Simulation summary

Calculations on a slab model of the orthorhombic Pca21 HfO2 (111) surface (free-standing, 2 cation layers) (polar axis c, with 1 × (OH⁻ added on the positive face and H⁺ added on the negative face) per 45 Å² cell) with PBEsol on r2SCAN+rVV10 geometries (remark: not checked against measurements) yield an E_surf (mean of both faces, relative to the crystal and free H2O at 0 K) of 0.99 J/m^2, a relative energy (references: bulk monoclinic P21/c and free H2O, 0 K) of 757.6 meV per cation, a parent-crystal ΔE vs. bulk monoclinic (P21/c) of 60.0 meV per cation and a reaction energy ΔE per +/− charge pair deposited on the surfaces of the adsorbate-free slab, with H2O as reactant (negative if downhill) of -1.617 eV.
With PBEsol on r2SCAN+rVV10 geometries, we obtain for a free-standing brookite TiO2(210) slab with 2 cation layers (indexed on a 9.2 × 5.4 × 5.1 Å cell, bare) (remark: not checked against measurements) an E_surf (mean of both faces) of 0.68 J/m^2 and an absolute vacuum-level difference between the two surfaces of 0.00 eV.